Computed values

According to r2SCAN on HSE06 geometries, substitutional germanium on the lanthanum site (GeLa) in hexagonal lanthana (P-3m1, No. 164) (charge 0, spin 1/2, about C3v symmetry, nucleus: La with 7 O at 2.38 to 2.76 Å, 5.22 Å from the atom with the most spin, mean of 3 alike) (remark: this charge is never the stable one; the isotropic part lacks core polarization) has a ¹³⁹La Fermi contact hyperfine coupling of 9.30 MHz and a b(¹³⁹La) (A∥ = a_iso + 2b) of 0.19 MHz.